Simulation summary

- hexagonal Zr₂TaNbN₄ [No. 187], (11-20)-plane biaxial strain: +0.75%: PBEsol theoretical VBM–CBM gap 0.0 eV
- tetragonal LaMnRuSi₂ [No. 119], uniaxial strain ε = -1.5% along [100]: PBEsol net magnetization 0.5 Bohr magnetons per atom
- rhombohedral In₄GaP₃Sb₂ [No. 160]: PBEsol lattice constant a 4.271 angstrom, c 52.88 angstrom, mass per unit volume 5.162 g cm⁻³, mean nearest-neighbour distance 2.576 angstrom, shortest In–neighbor distance in the first coordination shell 2.533 angstrom, d_max from In to its first coordination shell 2.811 angstrom
- monoclinic ZrTi₃O₈ [No. 8]: SevenNet-l3i5 (machine-learned potential) volume per atom 13 Å3/atom
- tetragonal Fe₆Co₆PtNi [No. 99], pressurized to 8 GPa: PBE volume per atom 11 Å3/atom
- K3LiCr2O8 [P-3m1]: HSE06 theoretical E_g (direct) 4.253 eV
- ZrRuPtSi2 [I-4m2]: PET-OMat-S (machine-learned potential) (remark: without LO-TO splitting) ω_max(Γ) 532 1/cm
- triclinic RuAs₄ [No. 2]: PBE electron band mass 0.40 m_e